Calculated properties

CO$_{2}$ [P4$_{2}$/mnm] was studied in r2SCAN0 (remark: doubtful: it includes the strain energy of another functional's geometry), where its total-energy difference E − E_Pnma equals -4.31 meV atom⁻¹. CrSeS [P3m1] was studied in r2SCAN+rVV10+SOC, where its near-Fermi-level density of states (DOS, window half-width ≈ 0.2 eV) equals 0.507 states/eV per atom, its largest on-site spin moment equals 2.760 μ_B and its largest absolute orbital contribution to an atom's magnetic moment equals 0.021 μ_B.